First-principles data

compound	system	method	remark	ΔE_elec(singlet − quintet) [eV]
gaseous RuHF	name: fluorohydridoruthenium	PBE0-D3(BJ)//ωB97X-D3(BJ)	the singlet is spin-contaminated, so the true gap may differ much; a ground state's spin is unsure	0.61
gaseous RuCp⁻	quintet, anion of: (cyclopentadienyl)ruthenium	B2GP-PLYP-D3(BJ)//ωB97X-D3(BJ)	the singlet is spin-contaminated, so the true gap may differ much; a ground state's spin is unsure	0.15
gaseous W(NH2)2	name: diamidotungsten	ωB97M-V//ωB97X-D3(BJ)	the singlet is spin-contaminated, so the true gap may differ much; a ground state's spin is unsure	0.30
gaseous Mo(EtCp)H2⁻	quintet, anion of: (ethylcyclopentadienyl)dihydridomolybdenum	PBE0-D3(BJ)//ωB97X-D3(BJ)	the singlet is spin-contaminated, so the true gap may differ much; a ground state's spin is unsure	0.37